compound & space group & system & method & remark & result \\
\hline
tungsten mononitride & Pm-3m, no. 221 & point defect Ga$_{N}$ & RPBE on r2SCAN geometries & not checked against measurements & solution energy of Ga relative to bulk Ga and N$_{2}$ 3.21 eV \\
a-In–Ga–Zn–O with cation ratio In:Ga:Zn = 3:2:1 & - & O atom (bonded to 2 In, 1 Ga and 1 Zn; to 1 In, 1 Ga and 1 Zn without the defect; 2.43 Å from the defect) at interstitial H (charge -1; as H on metal; nearest metals In at 1.9 Å, In at 1.9 Å, Zn at 2.3 Å, In at 2.7 Å and Ga at 3.3 Å) & DFT-r2SCAN & such values missed their lab check; a learned potential made the glass; usually not the lowest form at this charge & ¹⁷O C_Q -2.42 MHz; quadrupole asymmetry parameter η 0.86 \\
amorphous gallium zinc oxide with an atomic Ga:Zn ratio of 1:1 & - & Ga atom (bonded to 4 O; 2.69 Å from the defect) at interstitial H (charge -1; as H on metal; nearest metals Zn at 1.6 Å, Zn at 1.6 Å, Ga at 2.7 Å, Ga at 3.0 Å and Ga at 3.4 Å) & DFT-r2SCAN & not checked against measurements; a learned potential made the glass; usually not the lowest form at this charge; includes a lasting rearrangement of the glass; without the cell's charged background, about 0.2 eV higher per unit of positive charge; with the core hole its sign may differ & Ga 1s XPS binding energy shift (initial-state approximation) referenced to the mean of all Ga sites in the defect-free film -0.02 eV; initial-state gallium 1s core-electron binding energy minus that of the same atom without the defect -0.07 eV \\
cadmium selenide & P6$_{3}$mc, no. 186 & hexagonal wurtzite, shear plane (0001), shear direction [1-100], cell otherwise free to deform & RPBE & not checked against measurements & engineering shear strain at peak shear stress 31.5 % \\
diamond cubic Si & Fd-3m & vacancy of Si next to interstitial Li, charge +1, spin 1, about C3v symmetry, nucleus: Si with 4 Si at 2.36 Å, 5.82 Å from the atom with the most spin, mean of 3 alike & PBEsol on HSE06 geometries & the isotropic part lacks core polarization & ²⁹Si isotropic hyperfine coupling constant -3.82 MHz; ²⁹Si dipolar hyperfine coupling T (A∥ = a$_{iso}$ + 2T) -0.71 MHz \\
reaction AlI3* → AlI2* + I* on Al-terminated θ-CuAl2(001) precovered with 1.1 iPr-amd per nm² & - & 1.83 nm² cell, iPr-amd: N,N'-diisopropylacetamidinate & optB88-vdW//rev-vdW-DF2 & the same calculation in rev-vdW-DF2 missed its lab check on clean surfaces' barriers; the surface itself rearranges; the layer rearranges into a higher form than its reference, and a lower one may exist; the clean surface's value is doubtful; the clean surface's cell may differ in width & transition-state energy relative to that on the clean surface, both referenced to the gas phase -0.21 eV \\
monoclinic HfO2 & P21/c & Si on Hf's site next to interstitial Cu, charge +2, spin 1/2, about C1 symmetry, nucleus: O with 1 Si at 1.84 Å, 1 Cu at 1.91 Å and 2 Hf at 2.40 to 2.42 Å, 1.91 Å from the atom with the most spin & DFT-HSE06 & - & ¹⁷O A$_{iso}$ -31.4 MHz; electron–nuclear dipolar coupling constant T for ¹⁷O (A∥ = A$_{iso}$ + 2T) -17.7 MHz; nuclear quadrupole coupling constant of ¹⁷O 4.99 MHz; η 0.71; spin density integrated over the atom's Voronoi cell 0.094 electrons; s-projected spin magnetization within the atom's PAW sphere 0.004 electrons \\
amorphous indium gallium oxide with an atomic In:Ga ratio of 3:1 & - & O atom (bonded to 3 In and 1 Ga at 1.99 to 2.20 Å), pristine structure from quench run 8 & DFT-r2SCAN & such values missed their lab check; a learned potential made the glass & ¹⁷O C_Q 2.81 MHz; quadrupole asymmetry parameter η 0.62 \\
Hf$_{2}$Si$_{2}$O$_{5}$N$_{2}$ in non-crystalline form & - & reaction Si-N + H2 → Si-H + H-N of one molecule with one Si-N bond, at one 1.68 Å bond picked for a low transition state, with the attacked Si bonded to 2 O and 2 N, and the leaving N to 2 Si and 1 Hf at angles of 121° and 128° to the bond, before the molecule comes & r2SCAN+rVV10 & a learned potential made the glass & QTAIM charge of the attacked Si center 3.20 e; leaving N Bader charge -2.14 e \\
niobium disilicide & P6$_{2}$22, no. 180 & silver diffusion via vacancies, substitutional on the Si site, paired with V_Si & optB86b-vdW on r2SCAN geometries & not checked against measurements; activation energies built on it missed their lab check & diffusion barrier along [001] 0.85 eV; upper bound on the barrier to 3D long-range migration, E$_{m}$ 1.11 eV; maximum saddle-point energy of the dopant-moving jumps, with the lowest dopant–vacancy pair as zero 0.51 eV \\
MgF$_{2}$ (110) & - & ligand transfer F* + AlCl2(CH3) → Cl* + AlFCl(CH3), which hands Cl to a top Mg atom (originally bonded to 5 F), surface unit cell of 1.58 nm² & r2SCAN+rVV10 & not checked against measurements; the ligand ends on another atom & reaction energy from the most strongly bound state found to the separated products 2.59 eV \\
zinc-blende InP & F-43m & Cd on In's site next to P on In's site, charge -1, C1 symmetry, local vibrational mode: the 2nd highest of 10 & RPBE at r2SCAN's lattice & - & ω$_{harm}$ (64-site cell, 1 k-point) 391 cm^-1 \\
HCOOH* → COOH* + H* on Ru(0001) with 1.3 2,4-dimethylpentadienyl ligands per nm² preadsorbed & - & 1.59 nm² cell, dmpd: 2,4-dimethylpentadienyl & RPBE//rev-vdW-DF2 & the saddle has no imaginary mode on a rigid slab; any barrier to entering the layer is left out & apparent activation barrier, referenced to the gas-phase reactant 0.44 eV \\
amorphous indium zinc oxide with an atomic In:Zn ratio of 1:5 & - & O atom (bonded to 4 Zn; 3.09 Å from the defect) at an O vacancy holding one H (charge +1; as H on metal; the missing O was bonded to 1 In and 3 Zn; nearest metals Zn at 2.0 Å, Zn at 2.2 Å, In at 2.6 Å, Zn at 2.7 Å and Zn at 3.2 Å) & DFT-r2SCAN & not checked against measurements; a learned potential made the glass; without the cell's charged background, about 0.2 eV higher per unit of positive charge; with the core hole its sign may differ & O 1s XPS binding energy shift (initial-state approximation) referenced to the mean of all O sites in the defect-free film -0.35 eV; initial-state oxygen 1s core-electron binding energy minus that of the same atom without the defect 0.04 eV \\
a-In–Ga–Zn–O with cation ratio In:Ga:Zn = 5:1:6 & - & Zn atom (bonded to 4 O; 3.45 Å from the defect) at an O vacancy with one H 2.7 Å away (charge -1; as H on metal; the missing O was bonded to 1 In and 3 Zn; the metals nearest to the vacant site are Zn at 1.6 Å, Zn at 1.8 Å, In at 2.0 Å, Zn at 2.2 Å and Zn at 3.1 Å) & HSE06 on r2SCAN geometries & such values missed their lab check; a learned potential made the glass; it may ionize in a larger cell; metals trap two of the electrons, and in HSE06 such forms are almost never as stable as charge +1; the sign means little, as η is near 1 & zinc-67 quadrupolar coupling C_Q -12.2 MHz \\
θ-TaN(0001), with a full layer of NH in the places of the next N & - & C atom (in C6H18HfN3; bonded to 3 H and N; one of 6 alike) of the adsorbed product of the step N-H* + Hf(NMe2)4 → N-Hf(NMe2)3* + HNMe2, coverage 1.12 per nm² & RPBE ΔSCF on r2SCAN+rVV10 geometries & its lab check passed, but had no case like this; an idealized termination; the program warned about the relaxation's electronic state; the slab is probably too thin, so it may be 0.4 eV off; the product may have lower forms; the hole is probably overscreened in this small cell & BE(C 1s) relative to the Fermi edge with single-line experimental calibration 285.62 eV \\